Calculations on MoOCl4 on an amorphous SiO2 surface with an Si-CH3 density of 4.1 nm⁻² (associative (non-dissociative) adsorption at 0.69 nm⁻²) with r2SCAN+rVV10 (remark: one small patch, and a learned potential made the glass) yield a deformation energy of the substrate of 0.01 eV, an E(adsorbate in adsorbed geometry) − E(relaxed free adsorbate) of 0.01 eV, an interaction term of the adsorption energy, with adsorbate and surface in their deformed geometries of -0.56 eV, a non-local van der Waals contribution to the adsorption energy of -0.39 eV, a change in zero-point energy upon adsorption of 0.01 eV and a highest-frequency harmonic mode of the adsorbate of 1045 cm-1.